Calculated properties

Compound  Case  Functional  Remark  Ionisation energy (from the bulk band edge, mean of both faces) [eV]
free-standing HfO₂ slab (parent phase: monoclinic P21/c, orientation: (001), cation layers: 6)  under +3% biaxial strain, clean surfaces  HSE06 on r²SCAN+rVV10 geometries  this method missed its lab check; the k-mesh can miss a band edge  8.26